Simulation summary

MgNi2Al (P4/mmm) was studied in LAK (remark: doubtful: it includes the strain energy of another functional's geometry), where its formation energy from the elements equals -0.3 eV per atom.

Within rSCAN, FeNi2Ge (Fm-3m) is found to have a DOS within ~0.2 eV of E_F of 0.575 states/eV per atom, an average band velocity magnitude at E_F of 4.485 10⁵ m/s, a spin polarisation in the vicinity of the Fermi level of -29.14 % and a highest spin moment of any atom of 3.050 Bohr magnetons.